Calculated properties

GGA-PBEsol run on Ga3BP4 [Pmm2, orthorhombic] finished: hole effective mass mh* harmonically averaged over directions = 0.234 m_0, G_VRH = 64.96 GPa, Hill Young's modulus EH = 159.5 GPa, VRH Poisson's ratio = 0.228, HV (empirical estimate) = 9.809 GPa
MS1 run on Ca3BeN2O [P4/mmm, tetragonal] finished: hole effective mass mh* harmonically averaged over directions = 0.782 m_0
GGA-PBEsol run on YAlO2S [P4mm, tetragonal] (remark: doubtful) finished: hole effective mass mh* harmonically averaged over directions = 0.768 m_0
optB88-vdW run on GeSn2Se6 [C2/m, monoclinic] (remark: doubtful: the gap is so narrow that the bands may be inverted) finished: hole effective mass mh* harmonically averaged over directions = 0.420 m_0
r²SCAN run on CsRb4I5 [Immm, orthorhombic] finished: hole effective mass mh* harmonically averaged over directions = 1.260 m_0
DFT-LDA run on BeZn2CdTe4 [P-42m] finished: hole effective mass mh* harmonically averaged over directions = 0.219 m_0
optB86b-vdW run on YScNb2O8 [P2, monoclinic] (remark: doubtful) finished: hole effective mass mh* harmonically averaged over directions = 1.968 m_0
GGA-PBEsol run on BaPb2V6O18 [C2, monoclinic] finished: hole effective mass mh* harmonically averaged over directions = 3.868 m_0, G_VRH = 20.60 GPa, Hill Young's modulus EH = 54.19 GPa, maximum zone-centre phonon frequency ω_max of the modelled cell = 964.9 cm-1, VRH Poisson's ratio = 0.316, isotropic aggregate VP = 4.024 km/s
GGA-PBEsol run on MgHg2Zn3Te6 [P3m1, trigonal] finished: hole effective mass mh* harmonically averaged over directions = 0.119 m_0, G_VRH = 16.58 GPa, Hill Young's modulus EH = 44.16 GPa, c11 = 66.38 GPa, c12 = 34.03 GPa
r²SCAN+D3(BJ) run on Te5Se3O18 [R3, rhombohedral] finished: hole effective mass mh* harmonically averaged over directions = 4.315 m_0, maximum zone-centre phonon frequency ω_max of the modelled cell = 825.7 cm-1, Te4O9–Se4O9 mixing energy (R-3 endmembers as reference) = -29.04 meV/atom
MGGAC run on HgZn3S2Se2 [Amm2, orthorhombic] finished: hole effective mass mh* harmonically averaged over directions = 0.405 m_0
GGA-PBEsol run on Cd3Zn2S4Se [R3m, rhombohedral] finished: hole effective mass mh* harmonically averaged over directions = 0.329 m_0, G_VRH = 20.62 GPa, Hill Young's modulus EH = 55.81 GPa, c11 = 92.97 GPa, c12 = 45.82 GPa
GGA-PBEsol run on Mg3Cd3Se2Te4 [P3m1, trigonal] finished: hole effective mass mh* harmonically averaged over directions = 0.288 m_0, G_VRH = 13.22 GPa, Hill Young's modulus EH = 35.81 GPa, c11 = 60.62 GPa, c12 = 34.66 GPa
GGA-PBEsol run on MgCd2HgS4 [I-42m, tetragonal] finished: hole effective mass mh* harmonically averaged over directions = 0.399 m_0, G_VRH = 17.17 GPa, Hill Young's modulus EH = 47.02 GPa, c11 = 71.99 GPa, c12 = 53.31 GPa
EV93 run on BaGe2Br6 [C2/m, monoclinic] (remark: doubtful) finished: hole effective mass mh* harmonically averaged over directions = 1.518 m_0
r²SCAN run on KHBr2 [R-3m, rhombohedral] finished: hole effective mass mh* harmonically averaged over directions = 1.522 m_0